HSE06 gives Ca6OSc2 (space group Fm-3m) an average DOS within approximately ±0.2 eV of the Fermi level of 0.860 states/eV per atom, a GH of 12.25 GPa, a polycrystalline Young's modulus (Hill) of 32.33 GPa, an elastic modulus C11 of 35.19 GPa, an elastic modulus C12 of 27.10 GPa and an elastic modulus C44 of 24.62 GPa.